| Formula | Space group | System | Functional | Remark | Result |
|---|---|---|---|---|---|
| Hf₂Nb₃Si₄ | P4₁2₁2, #92 | - | DFT-r2SCAN | - | mass per unit volume 8.41 g/cm^3; decomposition energy ΔEd (compound minus competing phases) -81 meV atom⁻¹; E_coh 6.49 eV/atom; density of states at the Fermi level 0.37 per eV per atom |
| Cu2CdGeTe3Se | Cm | (010) surface | DFT-r2SCAN | on (010), C next to Cd and Cu, H to Cu and Te | r2SCAN dissociative adsorption energy of CH₄ (adjacent fragments) 1.16 eV |
| MgHg₄Te₅ | I-4m2, #119 | - | HSE06+D3 | - | formation energy from the elements -0.35 eV/atom |
| CaGe(BO₃)₂ (01-12) | R-3, #148 | - | DFT-r2SCAN | - | surface energy per unit area 1.06 J/m^2 |
| Bi₄HfSi₅O₁₈ | Pm, #6 | non-spin-polarized | r2SCANh | - | volume per atom 14.1 Å3/atom |
| Cs₂WO₄ | Pnma, #62 | - | DFT-HSE06 | - | computed minimum direct band gap 6.40 eV |
| Sc₁₁Mg₉Ni₄ | Cmmm, #65 | - | DFT-r2SCAN | - | elongation of the Wulff polyhedron 1.16; flatness of the Wulff construction 1.023; surface area fraction of the dominant form on the equilibrium crystal shape 20 %; surface energy weighted by Wulff facet area fractions 1.15 J/m^2; formation energy E_f of 5 nm NPs -0.002 eV/atom; sphericity Ψ of the equilibrium particle shape 0.95 |
| Bi₂In₂Se₅ | P-3m1, #164 | temperature: 300 | Boltzmann equation in PET-MAD, on a structure that the potential relaxed and DFT didn't | - | mean LTC at room temperature (phonon Boltzmann equation, machine-learned force field) 3.15 W/(m·K); κph at room temperature along the most thermally conductive direction, from the BTE using a machine learning potential (MLP) 4.51 W/(m·K); phonon thermal conductivity κph in the direction where it is lowest, from the Boltzmann equation with an ML potential at room temperature 0.44 W/(m·K); MLIP-based Boltzmann-transport lattice thermal conductivity anisotropy (highest/lowest direction) at room temperature 10.26; directionally averaged lattice thermal conductivity κL of the isotopically pure crystal at room temperature from the phonon BTE with an ML potential 3.20 W/(m·K); average phonon linewidth as a percentage of frequency at room temperature from a BTE calculation with a machine learning potential (MLP) 2.35 % |
| HoOsGeH | P4/nmm, #129 | - | DFT-HSE06 | 4f levels left out | computed VBM–CBM gap 0.00 eV |
| Y₆CoBi₂ | P-62m, #189 | - | DFT-r2SCAN | - | E_surf for the lowest-energy termination of the most easily formed face 0.85 J/m^2 |
| Nb₆AuSb (210) | Pm-3, #200 | - | DFT-r2SCAN | - | E_vac − EF 4.10 eV |
| Zn₈Te₇S | F-43m, #216 | - | DFT-r2SCAN | - | bulk elastic modulus 52 GPa |